DFT results

Ag-Au-In compound Ag6AuIn2 in No. 12
functional: r2SCAN meta-GGA
reflectance (450 nm): 71 %
reflectance (550 nm): 76 %
reflectance (633 nm): 79 %
reflectance (650 nm): 79 %

Ca-Au-In compound Ca3Au4In4 in No. 71
functional: r2SCAN meta-GGA
reflectance (450 nm): 55 %
reflectance (550 nm): 54 %
reflectance (633 nm): 56 %
reflectance (650 nm): 57 %

nickel platinum germanide Ni2PtGe in No. 140
functional: r2SCAN meta-GGA
reflectance (450 nm): 56 %
reflectance (550 nm): 64 %
reflectance (633 nm): 65 %
reflectance (650 nm): 66 %

Sr2AgGe2Si in No. 69
functional: r2SCAN meta-GGA
reflectance (450 nm): 47 %
reflectance (550 nm): 43 %
reflectance (633 nm): 40 %
reflectance (650 nm): 39 %

strontium palladium arsenide SrPd2As2 in No. 123
functional: r2SCAN meta-GGA
reflectance (450 nm): 38 %
reflectance (550 nm): 45 %
reflectance (633 nm): 45 %
reflectance (650 nm): 44 %

Y2NiPtC in P4/mmm
functional: r2SCAN meta-GGA
reflectance (450 nm): 48 %
reflectance (550 nm): 51 %
reflectance (633 nm): 52 %
reflectance (650 nm): 51 %

Au-Zn-Al compound Au4Zn5Al in No. 12
functional: r2SCAN meta-GGA
reflectance (450 nm): 73 %
reflectance (550 nm): 75 %
reflectance (633 nm): 78 %
reflectance (650 nm): 79 %

palladium copper antimonide Pd8Cu2Sb in No. 12
functional: r2SCAN meta-GGA
reflectance (450 nm): 57 %
reflectance (550 nm): 61 %
reflectance (633 nm): 63 %
reflectance (650 nm): 64 %